First-principles data

Crystal	Symmetry	System	Method	Remark	Result
clean Si(001)-(2×1) terraces separated by rebonded SB steps	-	reaction SiH2Cl2(g) → SiHCl2* + H* (dissociative adsorption) at the two atoms of the upper terrace's last dimer (bare Si and bare Si), cell cross-section 4.73 nm² parallel to the surface	RPBE//r2SCAN+rVV10	not checked against measurements; the steps were kept buckled, though a level form with spins is lower in some methods	adsorption energy before reaction (negative if bound) 0.24 eV; E(product) − E(separated reactants) -1.60 eV
a-InGaZnO4 at a low density of 5.24 g/cm³	-	Zn atom (bonded to 4 O; 3.20 Å from the defect) at an O vacancy (charge +2; the missing O was bonded to 1 In, 1 Ga and 1 Zn; nearest metals In at 2.2 Å, Zn at 2.7 Å, Ga at 2.8 Å, Zn at 3.0 Å and Zn at 3.2 Å)	r²SCAN	such values missed their lab check; a learned potential made the glass	C_Q (e²qQ/h) of ⁶⁷Zn 21.0 MHz; electric field gradient asymmetry parameter 0.59
gas-phase reaction Rh(iPr-amd)(cod) → Rh(iPr-amd) + cod	-	cod: 1,5-cyclooctadiene, iPr-amd: N,N'-diisopropylacetamidinato	ωB97M-V//PBE0-D3(BJ)	not checked against measurements; the functionals disagree widely; a ground state's spin is unsure	BDE at 298 K 339.6 kJ/mol; reaction Gibbs energy, ΔrG, at T = 298 K and p = 1 bar 272 kJ/mol; reaction Gibbs energy, ΔrG, at T = 500 K and p = 1 bar 226 kJ/mol; reaction Gibbs energy, ΔrG, at T = 700 K and p = 1 bar 182 kJ/mol
bcc Mo(110)–hcp Re(0001)–bcc Mo(110) double-interface system (Re thickness: 4 atomic layers)	-	stacking sequence from the bottom, 14:15:14 surface-cell match, coherency strain at most 0.9%, relative azimuthal rotation of close-packed rows between neighbours 11° then 11°	PBEsol + Landauer transport	the same calculation in r2SCAN missed its lab check on sharp joins of pure metals; an idealized interface	area-specific resistance 1.24 fΩ m²; mean reflection coefficient for electrons 59.7 %; areal Landauer conductance 0.4817 ×10¹⁵ S/m²
the gas-phase reaction Sb(OMe)3 + NH3 → Sb(NH2)(OMe)2 + MeOH	-	-	PBE0-D3(BJ)	not checked against measurements	298 K reaction enthalpy 28.2 kJ/mol; entropy of reaction at 298 K and 1 bar 17 J/(mol K)
gas-phase ligand exchange MoCp(CO)2(NO) + AlH3 → MoH(CO)2(NO) + AlH2Cp	-	-	ωB97X-D3(BJ)	-	relative entropy ΔS of the singlet TS in step 1 of 2 at 298 K and 1 bar (separated reactants as zero) -158.7 J/(mol K); ΔE_ZPE (separated reactants → transition state of singlet step 1 of 2) 5.4 kJ/mol
zinc-blende BP	-	point defect Ta_B, charge state +2, Ta relaxed off-center	r²SCAN	-	Ta self-force constant along the softest principal axis 10.2 eV/Å²; middle eigenvalue of the on-site force-constant matrix of Ta 33.7 eV/Å²; Ta self-force constant along the stiffest principal axis 33.7 eV/Å²
TiSi2	Fddd	C54 structure, axes b < a < c, in biaxial tension in (100), equal strains in the plane, free along its normal	r²SCAN	-	length of the most stretched Ti–Si bond at 0% biaxial strain 2.545 Å; length of the most stretched Ti–Si bond at 0.8% biaxial strain 2.564 Å; length of the most stretched Ti–Si bond at 2% biaxial strain 2.592 Å; length of the most stretched Ti–Si bond at 4% biaxial strain 2.640 Å; length of the most stretched Ti–Si bond at 6% biaxial strain 2.687 Å; length of the most stretched Ti–Si bond at 8% biaxial strain 2.735 Å
loss of one Cl atom from adsorbed AlCl3 to the Al/Ir-terminated IrAl(110) surface, leaving AlCl2* and Cl*	-	-	harmonic transition-state theory on rev-vdW-DF2	this method missed its lab check on barriers; the saddle is mainly another motion than the bond's breaking	200 °C forward rate constant, log10(k/s⁻¹) 10.0; 300 °C forward rate constant, log10(k/s⁻¹) 10.5; 400 °C forward rate constant, log10(k/s⁻¹) 10.8; common logarithm of the rate constant of the back reaction in s⁻¹ per site, at 300 °C and unit coverages 9.7; log10 of the reactive sticking probability at 300 °C 0.0
an extra Sn atom in amorphous W4N	-	relaxed from the largest voids, mean over sites	RPBE on r2SCAN geometries	not checked against measurements; a learned potential made the glass	solution energy with bulk tin as the reference state 2.12 eV
N on O's site in amorphous In-Ga-Zn oxide (In:Ga:Zn = 2:3:1)	-	mean over sites, Fermi level at the conduction band minimum, against ½N2 and ½O2	DD-PBE0	a learned potential made the glass; not checked against measurements, and a related check on crystals missed	E_f (q = +1) 6.10 eV; E_f (q = -1) 3.16 eV
P42/nmc tetragonal ZrO2:(Ta,N), Ta on 12.5% of cation sites, N on 6.25% of anion sites	-	cell and ions relaxed to zero stress, single Zr28Ta4O60N4 SQS cell	r²SCAN	not checked against measurements	pseudocubic short-axis length 5.086 Å; intermediate pseudocubic lattice constant 5.092 Å; largest pseudocubic lattice parameter 5.270 Å
ZrCl4 on clean β-Ga2O3(010)	-	associative (non-dissociative) adsorption at 0.73 nm⁻²	r2SCAN+rVV10	the surface is metastable, as it has a lower form; at best metastable, as a reacted form is lower in r2SCAN+rVV10; a bond of the surface opens	energy cost of deforming the surface to its adsorbed geometry 1.82 eV; ΔE_def of the adsorbate 2.76 eV; adsorbate-surface interaction energy E_int at the adsorbed geometry -8.45 eV; ΔEc,nl on adsorption (nonlocal dispersion term) -0.55 eV; ΔZPVE upon adsorption 0.04 eV; top harmonic vibrational wavenumber of the adsorbate 410 cm^-1
[Co(C2H3N3)(OH)(H2O)4]²⁺(aq)	-	octahedral, singlet, ligand bound by 1 ring N, protonated at ring N; ligand, in any protonation state: 1,2,4-triazole	B3LYP-D4/C-PCM with no outer waters	-	d(Co–N_ring) 1.905 Å; Co–O(hydroxide) bond distance 1.837 Å; d_min(Co–OH2) 1.923 Å; maximum Co–O distance to coordinated water 1.988 Å
SiCl2N(CH3)2* dissociation to N(CH3)2* + SiCl2* on Si-terminated MoSi2(112) (tetragonal phase)	-	-	rev-vdW-DF2	-	r(N···Si) of the scissile bond in the transition structure 2.61 Å; absolute value of the transition-state imaginary frequency, frozen slab 48 cm^-1; Bader charge on the adsorbate in the transition state (net) -0.75 e; zero-point vibrational energy correction to the forward reaction barrier -0.05 eV
bare Cu(111) following sulfur adsorption, 13.7 × 10¹⁴ cm⁻² S added	-	simulation cell with a 0.66 nm² cross-section parallel to the surface	r2SCAN+rVV10	a rebuilt layer, which a real surface needn't reach; from a provisional projection	average S-Cu ICOHP for added S bonded to 5 Cu (at least one of them more than 0.6 Å above the S) -1.78 eV; S–Cu bond order ⟨ICOBI⟩ for added S with 5-fold Cu coordination and at least one bonded Cu more than 0.6 Å above it 0.24
Rh	Fm-3m	averaged over orientations, single crystal with fully diffuse surfaces	r2SCAN + a Boltzmann size-effect model	-	295 K resistivity of a 5 nm-thick film 7.61 μΩ·cm; 295 K resistivity of a 10 nm-thick film 6.05 μΩ·cm; 295 K resistivity of a 20 nm-thick film 5.24 μΩ·cm; 295 K resistivity of a 50 nm-thick film 4.77 μΩ·cm
the reaction BH2F* → BHF* + H* on W(110)	-	-	r2SCAN+rVV10//rev-vdW-DF2	the same calculation in rev-vdW-DF2 missed its lab check	activation energy (Ea) relative to the adsorbed reactant state 0.01 eV; transition-state energy referenced to the vapour-phase reactant -2.52 eV
Si3Ge (P-4m2) at a substitutional B doping level of 1.5×10²¹/cm³ (4.17% of Si positions)	-	ordered alloy, periodic array of neutral dopants, site beside 4 Si, at the undoped r2SCAN lattice, site symmetry -42m, no spin-orbit coupling	r²SCAN	not checked against measurements; another form is close in energy, and other methods may prefer it	energy of the conduction valley at 0.33 of the way from Γ to Z relative to the band edge (undoped host) 0.189 eV; change on doping in the energy of the conduction valley at 0.33 of the way from Γ to Z relative to the band edge 0.076 eV
the gas-phase reaction TeMe(NHMe) → TeMe + NHMe	-	-	PBE0-D3(BJ)	-	R(Te-N_LG) in the reactant, LG = leaving group 2.012 Å; total WMBO to the leaving ligand 0.93; relaxed force constant of the dissociating bond 253 N/m; QTAIM charge of the leaving ligand in the reactant -0.43 e; electronic dissociation energy to unrelaxed fragments 228 kJ/mol
amorphous-phase AlF3	-	reaction Al(HCOO)2* + F* + HCOOH(g) → Al(HCOO)3* + HF(g) at a top Al atom (originally bonded to 5 F), simulation cell with a 1.39 nm² cross-section parallel to the surface	RPBE//r2SCAN+rVV10	not checked against measurements; a state may be metastable; one site of one small amorphous model	ligand uptake energy (negative = exothermic) 0.62 eV
RuCl4(g) → Ru(s) + 2 Cl2(g)	-	-	ωB97M(2) with measured sublimation enthalpies	the same calculation in ωB97M-V missed its lab check	reaction enthalpy at 298 K 1.38 eV
wurtzite AlN with In on 16.7% of the cation sites	-	(0001) film at +1% biaxial strain, one quasi-random Al40In8N48 cell, lowest unconstrained path found for polarization reversal in 48 formula units	r2SCAN+rVV10	-	volume per cation site at the transition state 22.79 Å3; (c/a)_TS 1.600; calculated energy band gap (at the transition state) 3.0 eV
a-SiO2 with a surface OH coverage of 4.1 per nm²	-	reaction [C4H7O2]* + HfCp(NMe2)3 → NMe2* + [C4H7O2]Hf(C5H5)(NMe2)2 (HfCp(NMe2)3 = (cyclopentadienyl)tris(dimethylamido)hafnium) at a full inhibitor layer of butanoic acid (bound by nPrCOOH + OH* → C4H7O2* + H2O; 3.4 per nm²), A = 1.45 nm², P = 10 Pa	transition-state theory on rev-vdW-DF2//r2SCAN+rVV10	not checked against measurements; from a constrained structure, not a true saddle; one patch of a glass that a learned potential made; the slab has a lower form; with estimated vibrations	log10 of the rate constant from the adsorbed state in s⁻¹ at 250 °C -12.7
gaseous WCl2(NH2)4	-	-	PBE0-D3(BJ)	-	dipole moment μ 5.88 D; energy of the highest occupied molecular orbital -7.03 eV; calculated HOMO/LUMO gap, ΔEH-L 4.31 eV; ZPVE 285.9 kJ/mol; S°_298 434 J/(mol K); ω of the strongest IR band (harmonic) 552 cm^-1
gaseous BeS	-	name: beryllium monosulfide	B2GP-PLYP-D3(BJ)//ωB97X-D3(BJ)	not checked against measurements	VIE 9.18 eV; adiabatic ionization energy 9.03 eV; electron affinity at the fixed neutral geometry 2.22 eV; adiabatic EA 2.31 eV; anion vertical detachment energy 2.34 eV
periclase (MgO)	-	point defect P_Mg, charge state +3, free-carrier scattering neglected, defect concentration 1 × 10²⁰ cm⁻³	PBEsol (partly with r2SCAN force constants) + T-matrix and Boltzmann transport	the same calculation in r2SCAN missed its lab check on dopants that give free carriers; the defect's scattering is probably a little low	lattice thermal conductivity κL at room temperature including only the force-constant perturbation of the defect 42.1 W/m-K
GaAs	F-43m	S_As substitutional defect in the As core of a pure-edge Lomer dislocation, Burgers vector 1/2⟨110⟩, line along ⟨110⟩, glide plane (001), core structure: 5/7 ring, one defect per 16.0 Å of line	r²SCAN	this method missed its lab check in Si; includes the potential of a charged line, which depends on the cell; the crystal between the cell's cores is strongly sheared	Eb to the dislocation (Eb > 0 attractive), EF − E_VBM = 0.24 eV 0.39 eV; Eb to the dislocation (Eb > 0 attractive), EF − E_VBM = 0.37 eV 0.39 eV
Mg (single atom) / free-standing pristine 1L 1T-HfS2	-	-	rev-vdW-DF2 on r2SCAN+rVV10 geometries	not checked against measurements; may not be converged	permeation barrier across the sheet, referenced to the landing site 3.68 eV
gaseous AlMe(NH2)	-	name: amido(methyl)aluminium	binary-encounter-Bethe (BEB) theory on Hartree-Fock orbitals with an ωB97M-V threshold	not checked against measurements	maximum of the total ionization cross section σ_ion(E) for electron collisions 9.08 Å²; incident electron energy at maximum ionization cross section 64 eV
Zr	P6_3/mmc	substitutional Zn solute on the Zr site at the (0001) deformation fault (I2)	RPBE on r2SCAN geometries	not checked against measurements	ΔE_seg (site adjacent to the fault plane, nearest position, negative = segregation favored) -0.087 eV; segregation energy at the lowest-energy site near the fault (negative = bound) -0.109 eV
oxygen vacancy in 10:1:1 amorphous In-Ga-Zn oxide (In:Ga:Zn cation ratio)	-	177-atom supercell, sample 1	r²SCAN	a learned potential made the glass; not checked against measurements	E_mean over all locally relaxed O sites − E_min (lowest found), charge state +2 1.21 eV; site-to-site standard deviation of the energy across all O sites, charge state +2, local relaxation only 0.59 eV